First-principles data

Ti3NbCo4Si4 (Pm, no. 6) was studied in r²SCAN, where its mean distance from Nb to its 10 nearest neighbours equals 2.703 Å and its mean distance from Ti to its 10 nearest neighbours equals 2.687 Å.
Within r²SCAN, NbAl4 (Cm, no. 8) is found to have a mean distance from Nb to its 10 nearest neighbours of 2.778 Å.